At the DFT-LDA level, MnCuF6 (R-3) (on the lattice of MnAgF6) shows a DOS near EF (about ±0.2 eV) of 1.081 states/eV per atom, a spin polarization near the Fermi level of 16.78 % and a max. atomic spin moment ms of 2.451 μ_B.
According to GGA-PBEsol, LiIrIn₂ (Fm-3m, no. 225) has a DOS near EF (about ±0.2 eV) of 0.364 states/eV per atom, an average band velocity magnitude at EF of 8.953 10⁵ m/s, a polycrystalline shear modulus in the Voigt-Reuss-Hill approximation of 43.65 GPa, an aggregate Young's modulus Y (VRH) of 116.6 GPa, a single-crystal elastic constant C11 of 143.1 GPa and a single-crystal elastic constant C12 of 106.3 GPa.
According to HSE, RhCu (R-3m, no. 166) has a DOS near EF (about ±0.2 eV) of 0.825 states/eV per atom and an average band velocity magnitude at EF of 5.153 10⁵ m/s.
At the GGA-PBEsol level, Zr₃Ge (Pm-3m, no. 221) shows a DOS near EF (about ±0.2 eV) of 1.144 states/eV per atom, an average band velocity magnitude at EF of 3.601 10⁵ m/s, a Drude plasma energy ħω_p averaged over directions of 4.943 eV and an orientation-averaged ρλ product of 9.004 10⁻¹⁶ Ω m².
At the AM05 level, NiAu₃ (P4/mmm, no. 123) (ε_biax = -1.5% in the (001) plane) shows a DOS near EF (about ±0.2 eV) of 0.632 states/eV per atom and an average band velocity magnitude at EF of 4.849 10⁵ m/s.
According to PBEsol+SOC, BaNi2P2 (I4/mmm) (+3.6% biaxial strain in the (001) plane) has a DOS near EF (about ±0.2 eV) of 0.698 states/eV per atom.
According to AM05, NiCu2In4 (R-3m) has a DOS near EF (about ±0.2 eV) of 0.426 states/eV per atom.
According to HSE, Hf₂AlN MAX phase (P6₃/mmc, no. 194) has a DOS near EF (about ±0.2 eV) of 0.307 states/eV per atom.
According to GGA-PBEsol, La₂InCu (Fm-3m, no. 225) (at the lattice parameters of La₂AgCu) has a DOS near EF (about ±0.2 eV) of 1.085 states/eV per atom and an average band velocity magnitude at EF of 3.104 10⁵ m/s.
According to DFT-LDA, Zr₃NiO (Cmcm, no. 63) (ε_biax = +0.75% in the (010) plane) has a DOS near EF (about ±0.2 eV) of 0.691 states/eV per atom.
According to GAM, TaNb2W2V (Cmmm) has a DOS near EF (about ±0.2 eV) of 1.137 states/eV per atom.
At the r²SCAN level, Ga₃C (R-3m, no. 166) shows a DOS near EF (about ±0.2 eV) of 0.302 states/eV per atom, an average band velocity magnitude at EF of 8.823 10⁵ m/s, a Drude plasma energy ħω_p averaged over directions of 7.113 eV, a free-carrier plasma energy in the ab plane of 7.054 eV, a bare c-axis plasma frequency ωp,c of 7.231 eV and an orientation-averaged ρλ product of 10.18 10⁻¹⁶ Ω m².
At the LAK level, TiN (titanium nitride) (+2% biaxial strain parallel to (111), zero out-of-plane strain) shows a DOS near EF (about ±0.2 eV) of 0.454 states/eV per atom, an average band velocity magnitude at EF of 6.675 10⁵ m/s, an elastic strain energy of 17.71 meV/atom and a mean in-plane stress (negative in compression) of 13.07 GPa.
According to BEEF-vdW, L12 Pt₃Ga has a DOS near EF (about ±0.2 eV) of 0.749 states/eV per atom and an average band velocity magnitude at EF of 3.333 10⁵ m/s.
According to optB86b-vdW, Sr2Pd3 (Immm) has a DOS near EF (about ±0.2 eV) of 0.362 states/eV per atom.
At the HSE level, BaIr₂BP (I4mm, no. 107) shows a DOS near EF (about ±0.2 eV) of 0.200 states/eV per atom.
According to AM05, Zr₃CuZn₂ (P4/mmm, no. 123) (at the lattice parameters of Ti₃CuZn₂) has a DOS near EF (about ±0.2 eV) of 0.752 states/eV per atom.
According to BEEF-vdW, TaPt₂Ag (I4/mmm, no. 139) has a DOS near EF (about ±0.2 eV) of 0.532 states/eV per atom, an average band velocity magnitude at EF of 2.735 10⁵ m/s, a Drude plasma energy ħω_p averaged over directions of 2.941 eV, a free-carrier plasma energy in the ab plane of 2.934 eV, a bare c-axis plasma frequency ωp,c of 2.953 eV and an orientation-averaged ρλ product of 21.99 10⁻¹⁶ Ω m².
According to optB88-vdW, Mo₂Ru₃Al (P4/mmm, no. 123) has a DOS near EF (about ±0.2 eV) of 0.911 states/eV per atom.
At the DFT-LDA level, Y₂CuPt (Fm-3m, no. 225) shows a DOS near EF (about ±0.2 eV) of 0.630 states/eV per atom and an average band velocity magnitude at EF of 5.180 10⁵ m/s.
According to r²SCAN+SOC, Zr2Si (I4/mcm) (on the lattice of Zr2Ge) has a DOS near EF (about ±0.2 eV) of 0.477 states/eV per atom.
At the r²SCAN+SOC level, NiPt2 (I4/mmm) shows a DOS near EF (about ±0.2 eV) of 0.845 states/eV per atom, a max. atomic spin moment ms of 1.002 μ_B and a largest single-atom μ_orb (magnitude) of 0.072 μ_B.
According to r²SCAN+SOC, IrCuGaAl (Cmme) has a DOS near EF (about ±0.2 eV) of 0.082 states/eV per atom.
According to r²SCAN+rVV10, SnTe₂ (tin ditelluride) (P-3m1, no. 164) has a DOS near EF (about ±0.2 eV) of 0.509 states/eV per atom.